crystal; space group; case; functional; remark; result
Ge5Si8C; R3m; -2% biaxial strain in the (0001) plane; DFT-PBEsol; -; volume 19.0 Å³/atom
ordered Mg0.75Cd0.25S; P-43m, No. 215; -; DFT-HSE06; -; "calculated smallest direct gap 3.796 eV; median energy of the optical transitions 7.859 eV"
Al2Cu4NbTi; P4/mmm, No. 123; -1% (001) biaxial strain; DFT-PBEsol; doubtful; energy relative to the unstrained cell 1.363 meV/atom
NiZrGeAs; P4/nmm; +2.25% shear strain between [110] and [001]; DFT-PBEsol; -; "mean distance to the nearest neighbour 2.524 Å; shortest distance from Ge to its first shell of neighbours 2.621 Å; longest distance from Ge to its first shell of neighbours 2.887 Å"
ordered Mg0.5Hg0.5S; Cm, No. 8; -1% (001) biaxial strain; DFT-HSE06; -; "longest distance from Hg to its first shell of neighbours 2.564 Å; strain normal to the (001) plane 1.241 %"
Li2Ga2O3Te; C2; -; SevenNet-0 (machine-learned potential); -; volume 18.0 Å³/atom
β-tridymite SiO2; -; [11-20], [0001] shear strain component = +1.5%; DFT-r2SCAN; doubtful; hole mass (harmonic mean over directions) 1.471 m_e
MgCaPH; R-3m, No. 166; -; MACE-MPA-0+D3(BJ) (machine-learned potential); -; lowest optical phonon at the zone centre (negative if imaginary) 126.9 cm⁻¹
CuFe4Sc5; P4/mmm, No. 123; -; DFT-PBEsol; -; calculated band gap 0.00 eV
V2NbTaSe6; R3, No. 146; -; v2-sregTM; -; net magnetic moment 0.34 μB/atom
CdBr3; C2, No. 5; -; DFT-PBEsol; -; "hole mass (harmonic mean over directions) 1.929 m_e; shear modulus (Hill average) 2.13 GPa; Young's modulus (Hill average) 5.32 GPa; Poisson's ratio (Hill average) 0.247; longitudinal speed of sound in a polycrystal 1.235 km/s"
In2Au5; Cccm, No. 66; -; DFT-r2SCAN; -; "density 15.01 g/cm³; mean distance to the nearest neighbour 2.833 Å; lattice constant a 6.966 Å; lattice constant b 12.65 Å; lattice constant c 6.098 Å; mean distance from the Au site to its first shell of neighbours 2.958 Å"
RhHfLiGe; F-43m, No. 216; -; WC; -; "Poisson's ratio (Hill average) 0.302; longitudinal speed of sound in a polycrystal 4.894 km/s; transverse speed of sound in a polycrystal 2.604 km/s; elastic Debye temperature 352.9 K"
ordered Al0.5In0.5S; R3m, No. 160; -; HLE17; -; hole mass (harmonic mean over directions) 0.371 m_e
SbGa2NAs2; Imm2, No. 44; -; DFT-r2SCAN; -; volume 20.8 Å³/atom
Zn2PdCu3Ca; Fmm2, No. 42; -1.6% (001) biaxial strain; DFT-r2SCAN; -; volume 14.9 Å³/atom